First-principles data

Calculations on tetragonal Ni2PtMn in #119 with AM05 yield a net magnetization of 1.0 μB per atom.

With HSE06, we obtain for trigonal CrSnInF6 in #143 a net magnetization of 0.3 μB per atom.

Calculations on orthorhombic NiMgO2 in #47 (-4.5% uniaxial strain along [001]) with r²SCAN+SOC yield a net magnetization of 0.0 μB per atom.

With HSE12s, we obtain for rhombohedral nickel(III) fluoride (NiF3) in #167 (on the lattice of PdF3) (remark: doubtful: it relaxed to a cell whose proportions differ from the given one's by over 8%) a net magnetization of 0.2 μB per atom.

Calculations on cubic InPd2Gd in #225 (-1% biaxial strain in the (001) plane) with r2SCAN yield a net magnetization of 1.8 μB per atom.

Calculations on B2 MnNi in #221 with LDA (VWN) yield a net magnetization of 2.2 μB per atom.

With PBEsol, we obtain for rhombohedral MnMgC2O6 in #148 (-1.5% biaxial strain in the (10-10) plane) a net magnetization of 0.5 μB per atom.

Calculations on cubic trimanganese silicide (Mn3Si) in #225 with AM05 yield a net magnetization of 0.3 μB per atom.

With LDA, we obtain for Mn3FeAl4 in P4/mmm (+3% biaxial strain in the (110) plane, other dimensions held) a net magnetization of 0.8 μB per atom.

Calculations on L12 TiCo3 in Pm-3m (-1.2% biaxial strain in the (111) plane) with r²SCAN+rVV10 (remark: doubtful) yield a net magnetization of 0.7 μB per atom.

Calculations on tetragonal SnMn4Sr4Ge3 in #107 with HSE06 (remark: not the ground state) yield a net magnetization of 1.6 μB per atom.

With HSE06, we obtain for Cs2SrMnI5Br in I4mm a net magnetization of 0.5 μB per atom.